r2SCAN+D4 predicts that lanthanum oxybromide (P4/nmm) has a lowest zone-center optical phonon frequency of 93 cm^-1, a highest optical phonon frequency for q → 0 including the nonanalytic term of 529 cm^-1 and a lowest principal value of static εr of 11.11.